Computed values

hexagonal Cs3B6H12Se4Br (P6_3mc) | r2SCAN | conduction-band effective mass 2.10 m₀
tetragonal Ca2AlO3Br (P4/nmm) | r2SCAN+rVV10 | conduction-band effective mass 0.90 m₀
Tl3PrNd2Se6 (C2/m) | r2SCAN+rVV10 | conduction-band effective mass 0.71 m₀
orthorhombic LaAsSe3 (Pnma) | r2SCAN | conduction-band effective mass 0.44 m₀
Er2V2O7 (Fd-3m) | r2SCAN+U | conduction-band effective mass 0.60 m₀
triclinic C7H7N13O7 (P-1) | r2SCAN+rVV10 | conduction-band effective mass 19.00 m₀
triclinic Li4Mo5O17 (P-1) | r2SCAN | conduction-band effective mass 48.00 m₀
monoclinic CsRb3Cu2As2 (Pm) | r2SCAN+rVV10 | conduction-band effective mass 0.39 m₀
K3Mg2H7 (I4/mmm) | r2SCAN | conduction-band effective mass 0.72 m₀
monoclinic WSb2O6 (P2_1) | r2SCAN | conduction-band effective mass 1.80 m₀
monoclinic Cd2ScTaO6 (P2_1/c) | r2SCAN | conduction-band effective mass 0.39 m₀
CrTe2I (C2/m) | r2SCAN+rVV10 | conduction-band effective mass 1.10 m₀
rhombohedral PbGeF6 (R-3) | r2SCAN | conduction-band effective mass 0.77 m₀
GaO (P41212) | r2SCAN | conduction-band effective mass 0.88 m₀
monoclinic OsPS (P2_1/c) | r2SCAN | conduction-band effective mass 1.10 m₀
orthorhombic RbAgNpSe3 (Cmcm) | r2SCAN+rVV10 | conduction-band effective mass 4.00 m₀
tetragonal Al2BiAs (I-42d) | r2SCAN+rVV10 | conduction-band effective mass 0.23 m₀
Cs3KCd2Cl8 (P-3m1) | r2SCAN+rVV10 | conduction-band effective mass 0.50 m₀
tetragonal CsKLi2Se2 (P4mm) | r2SCAN+rVV10 | conduction-band effective mass 0.33 m₀
orthorhombic Li2HgAlF8 (Cmmm) | r2SCAN | conduction-band effective mass 4.80 m₀
orthorhombic KLu2F7 (Cmmm) | r2SCAN | conduction-band effective mass 0.58 m₀
Li3Cd2RuO6 (C2/m) | r2SCAN | conduction-band effective mass 2.60 m₀
monoclinic antimony trifluoride (C2/m) | r2SCAN+rVV10 | conduction-band effective mass 1.20 m₀
monoclinic BaCaGeSe4 (P2_1/m) | r2SCAN+rVV10 | conduction-band effective mass 0.80 m₀